Computed values

[PBE] GaAlO3 [R3], +1.5% biaxial strain in the (0001) plane: lattice parameter a = 5.070 angstrom, lattice constant c = 13.55 angstrom, mass per unit volume = 4.780 g/cm³, average nearest-neighbor distance ⟨d_NN⟩ = 1.916 angstrom, minimum distance from O to its nearest neighbors = 1.884 angstrom, longest O–X distance (X = first-shell neighbor) = 2.225 angstrom
[PBEsol] W2Nb2Si3Ge [Pmm2]: DOS near E_F (about ±0.2 eV) = 0.531 states/eV per atom
[PBE] InGa2P3 [C222_1] (remark: doubtful: it includes the strain energy of another functional's geometry): enthalpy of formation = -0.34 eV/atom
[LAK] Ca2FeTaO6 [P4/mmm]: DOS near E_F (about ±0.2 eV) = 0.072 states/eV per atom, near-E_F spin polarization = -47.73 %